Calculated properties

compound & symmetry & case & functional & result \\
\hline
TeSe$_{2}$ & C2, #5 & (201) facet, top layer a half layer of Te, then Se & r²SCAN+rVV10 & average surface formation energy 0.31 J/m^2; mean tensile surface stress averaged over in-plane directions 0.1 N/m \\
CaCr$_{2}$Al$_{20}$ & Fd$\bar{3}$m, #227 & (111) facet, top layer 3 Al, then CrAl$_{3}$ and, on the other side, top layer Ca, then 3 Al & r²SCAN & average surface formation energy 1.00 J/m^2; mean tensile surface stress averaged over in-plane directions 2.3 N/m \\
Ba$_{3}$Ga$_{2}$Al$_{3}$ & P6$_{3}$/mmc, #194 & (10$\bar{1}$1) facet, top layer a half layer of Al, then Ba & r²SCAN & average surface formation energy 0.65 J/m^2; mean tensile surface stress averaged over in-plane directions 0.5 N/m \\
Sc$_{3}$NiAl$_{3}$Ge$_{2}$ & P$\bar{6}$2m, #189 & (11$\bar{2}$0) facet, top layer Al, then 2 Sc and, on the other side, top layer 2 Al, then NiGe$_{2}$ & r²SCAN & average surface formation energy 1.35 J/m^2; mean tensile surface stress averaged over in-plane directions 0.9 N/m \\
AgGe$_{2}$As$_{3}$ & Cc, #9 & (110) facet, top layer As, then Ag and As and, on the other side, top layer Ag, then As and Ge & r²SCAN & average surface formation energy 0.60 J/m^2; mean tensile surface stress averaged over in-plane directions 1.7 N/m \\
tetragonal CsAuI3 perovskite & I4/mmm & (101) surface, ending in half a plane of Cs over I and, on the other side, ending in half a plane of Cs over 2 I & r²SCAN+rVV10 & average surface formation energy 0.25 J/m^2; mean tensile surface stress averaged over in-plane directions 0.2 N/m \\
ZrRhSn & P-62c & (0001) surface, ending in half a plane of Rh over 3 Sn and, on the other side, ending in half a plane of Rh over Zr3Rh & r²SCAN & average surface formation energy 1.91 J/m^2; mean tensile surface stress averaged over in-plane directions 1.2 N/m \\
CuSn$_{2}$Sb$_{3}$ & Cc, #9 & (110) facet, top layer Cu, then Sb and, on the other side, top layer Sb, then Cu & r²SCAN+rVV10 & average surface formation energy 0.69 J/m^2; mean tensile surface stress averaged over in-plane directions 1.0 N/m \\
C15 Laves phase BaRh$_{2}$ & - & (100) facet, top layer 2 Rh, then Ba and, on the other side, top layer Ba, then 2 Rh & r²SCAN & average surface formation energy 1.06 J/m^2; mean tensile surface stress averaged over in-plane directions 1.5 N/m \\
Mn$_{4}$As$_{3}$ & C2/m, #12 & (001) facet, top layer Mn, then As and As and, on the other side, top layer Mn, then As, Mn, As, Mn and MnAs & r²SCAN & average surface formation energy 0.83 J/m^2; mean tensile surface stress averaged over in-plane directions 0.0 N/m \\
La4Pd3Si & Pmm2 & (001) surface, ending in La over Si and, on the other side, ending in La over Pd, Pd, La and La & r²SCAN & average surface formation energy 0.69 J/m^2; mean tensile surface stress averaged over in-plane directions 1.3 N/m \\
half-Heusler YPtSb & - & (100) facet, top layer YSb, then Pt and, on the other side, top layer Pt, then YSb & r²SCAN & average surface formation energy 1.27 J/m^2; mean tensile surface stress averaged over in-plane directions 0.1 N/m \\
β-LaSc$_{3}$(BO$_{3}$)$_{4}$ & - & (10$\bar{1}$1) facet, top layer O, then O and Sc and, on the other side, top layer O, then O and B & r²SCAN & average surface formation energy 0.91 J/m^2; energy of filled surface states above the top of the valence band 0.58 eV; mean tensile surface stress averaged over in-plane directions 1.3 N/m \\
kesterite Cu$_{2}$BeSnSe$_{4}$ & - & (103) facet, top layer a half layer of Sn, then Se & r²SCAN & average surface formation energy 0.54 J/m^2; mean tensile surface stress averaged over in-plane directions 0.8 N/m \\
HoCo₂Si₂ & #139 & (001) surface plane, Ho termination above Si and, on the other side, Si termination above 2 Co & r²SCAN & average surface formation energy 1.88 J/m^2; mean tensile surface stress averaged over in-plane directions 0.3 N/m \\
YIrO$_{5}$ & C2/c, #15 & (001) facet, top layer YO, then O and, on the other side, top layer O, then O and Ir & r²SCAN & average surface formation energy 0.97 J/m^2; mean tensile surface stress averaged over in-plane directions -0.3 N/m \\
LaNiRhSbP & P4/nmm, #129 & (001) facet, top layer a half layer of Sb, then 2 Ni and, on the other side, top layer a half layer of Sb, then La & r²SCAN & average surface formation energy 1.42 J/m^2; mean tensile surface stress averaged over in-plane directions -0.4 N/m \\
Rh2AuSn4 & R-3m & (01-12) surface, ending in Rh over Sn and, on the other side, ending in Sn over Au & r²SCAN & average surface formation energy 1.09 J/m^2; mean tensile surface stress averaged over in-plane directions 0.7 N/m \\
Sr$_{4}$YIn$_{5}$ & P4/mmm, #123 & (001) facet, top layer a half layer of Sr, then In, Sr, In, Sr and In and, on the other side, top layer a half layer of Sr, then In & r²SCAN & average surface formation energy 0.85 J/m^2; mean tensile surface stress averaged over in-plane directions 0.6 N/m \\
NdPt2 & Fd-3m & (111) surface, ending in Pt over Nd and, on the other side, ending in Nd over 3 Pt & r²SCAN & average surface formation energy 1.65 J/m^2; mean tensile surface stress averaged over in-plane directions 2.8 N/m \\
La$_{5}$Sn$_{2}$O$_{12}$ & C2/m, #12 & (11$\bar{2}$) facet, top layer SnO$_{4}$, then O and 5 La and, on the other side, top layer O, then O & r²SCAN & average surface formation energy 0.69 J/m^2; mean tensile surface stress averaged over in-plane directions 0.9 N/m \\
Cu$_{2}$Ga$_{2}$Te$_{3}$S & C2, #5 & (110) facet, top layer Cu, then Te and, on the other side, top layer Te, then Ga & r²SCAN+rVV10 & average surface formation energy 0.53 J/m^2; mean tensile surface stress averaged over in-plane directions 0.4 N/m \\
Heusler ScPd$_{2}$In & - & (100) facet, top layer 2 Pd, then ScIn and, on the other side, top layer ScIn, then 2 Pd & r²SCAN & average surface formation energy 1.60 J/m^2; mean tensile surface stress averaged over in-plane directions 1.9 N/m \\
Y$_{3}$Mg$_{2}$Ir$_{2}$PtZn & Amm2, #38 & (001) facet, top layer 2 Mg, then Ir$_{2}$Pt and, on the other side, top layer Zn, then 2 Y & r²SCAN & average surface formation energy 1.24 J/m^2; mean tensile surface stress averaged over in-plane directions 1.7 N/m \\